First-principles data

## Zr4SiC2 in #63
r²SCAN results
density: 6.11 g/cm³
energy above competing phases: 58 meV/atom
cohesive energy: 6.99 eV/atom
states at Fermi level: 0.44 per eV per atom

## molybdenum monoarsenide in #187
r²SCAN results
volume: 16.1 Å³ per atom

## SrCaO2 in #123
r²SCAN results
density: 4.25 g/cm³
energy above competing phases: 54 meV/atom
cohesive energy: 5.43 eV/atom

## RaAlF5 in #19
HSE06 results
calculated least direct gap: 9.43 eV
calculated band gap with spin-orbit coupling: 9.30 eV

## Bi8In3Nb4MoO28 in P1, (01-1) surface
r²SCAN results
surface energy: 0.75 J/m²

## Au2Cd3 in #166, (01-15) slab
r²SCAN results
surface energy: 0.70 J/m²

## Ba2Ru7O18 in #2, magnesium interstitial
r²SCAN results
volume that one added Mg atom takes up: 8.2 Å³
change of the cell's net moment with one Mg atom added: 0.00 μB

## Ho3Pd8Sb4 in #225
r²SCAN results
energy of the cheapest swap of two unlike atoms: 1.54 eV

## La3CO2 in #71
r²SCAN results
formation energy: -2.17 eV per atom

## Cu3Al2 in #166, (11-20) slab
r²SCAN results
work function: 4.71 eV

## Gd3BiO3 in C2/m
HSE06 results
calculated least direct gap: 0.96 eV

## CaNiAs in #109
HSE06 results
calculated band gap: 0.00 eV

## MoIr2 in #63
r²SCAN results
density: 18.29 g/cm³
energy above competing phases: 39 meV/atom
cohesive energy: 6.95 eV/atom
states at Fermi level: 0.58 per eV per atom

## Sr6ScAl(BO3)6 in #148
r²SCAN results
formation energy: -3.14 eV per atom

## K2PdO2 in #71
G₀W₀@r2SCAN results
least direct gap by G0W0 from r2SCAN: 3.91 eV
excess of the least direct gap over the band gap by G0W0 from r2SCAN: 0.22 eV

## Ruddlesden-Popper Ba2PbO4 in I4/mmm, (101) surface
r2SCAN+rVV10 results
surface energy: 1.01 J/m²

## Ba5Ca4Y4Mn4O21 in I4/m
r2SCAN+U results
largest atomic moment: 3.19 μB
magnetisation: 0.00 T
lead of parallel spins over the best other order: -7.3 meV per magnetic atom

## Ba3MgSb2O9 in P63/mmc
r²SCAN results
binding energy of a hydrogen-like donor: 29.1 meV
orbital radius of a hydrogen-like donor: 14.4 Å
static permittivity that screens a point charge: 17.1

## ScTaRu2 in #225, (211) slab
r²SCAN results
work function: 3.58 eV

## tetragonal Mo2B in I4/mcm
r²SCAN results
shear modulus: 157 GPa
Young's modulus: 402 GPa

## Sc2ZrN3 in #71, chlorine interstitial
r²SCAN results
remark: with one N atom pushed out of its site, with the framework broken
binding energy of one added Cl atom: -6.11 eV

## Ru2VIn in #123
r²SCAN results
shear modulus: 92 GPa
Young's modulus: 241 GPa

## MnPt8 in #139
r²SCAN results
density: 19.69 g/cm³
energy above competing phases: -3 meV/atom
cohesive energy: 5.65 eV/atom
states at Fermi level: 0.87 per eV per atom

## Ag8IrV7F48 in #2
HSE06 results
calculated band gap: 1.52 eV

## InAl2N3 in #36
HSE06 results
complexity factor of the electrons in HSE06: 1
electron mass in HSE06, in the lightest direction: 0.28 mₑ
electron mass in HSE06, in the heaviest direction: 0.30 mₑ
least vertical distance from the electrons' band to the next, near its edge, in HSE06: 2.37 eV
assured complexity factor of the electrons in HSE06: 1
assured density-of-states mass of the electrons in HSE06: 0.28 mₑ

## Fe7Ga3 in C2/m
r²SCAN results
formation energy: -0.11 eV per atom

## ZrGa3 in #221, (111) slab
r²SCAN results
surface energy: 0.65 J/m²

## LaGa2 in #191, (10-12) slab
r²SCAN results
work function: 3.20 eV

## rocksalt lead telluride
HSE06 results
calculated least direct gap: 1.16 eV
calculated band gap with spin-orbit coupling: 0.21 eV
experiment: smallest direct gap = 0.32 eV (rocksalt, 300 K), band gap = 0.31 eV (direct)

## kesterite-type copper magnesium tin selenide
the study of doping limits (r2SCAN+rVV10, against HSE06's band edges) results
n-type doping limit below the conduction-band bottom: 0.36 eV
p-type doping limit above the valence-band top: 0.16 eV

## LaNi6Si4 in #187
r²SCAN results
shear modulus: 75 GPa
Young's modulus: 197 GPa

## Ti3Tc2Zn in #123
r2SCAN+rVV10 results
elongation of the equilibrium shape: 1
flatness of the equilibrium shape: 1.252
mean surface energy of the equilibrium shape: 2.59 J/m²
formation energy of a 5 nm particle: -0.184 eV per atom
sphericity of the equilibrium shape: 0.95